Simulation summary

Calculations on BIn4Sb5 (Imm2, no. 44) with PBEsol yield a bulk modulus B of 48 GPa.
Calculations on BaRu2Sn2 (I4/mmm, no. 139) with PBEsol yield a bulk modulus B of 76 GPa.
Calculations on Ca2H6Mg (P-3m1, no. 164) with PET-OMAD-S (machine-learned potential) yield a bulk modulus B of 51 GPa.
With PBEsol, we obtain for CaMg3Si2 (Pn-3m) a bulk modulus B of 49 GPa.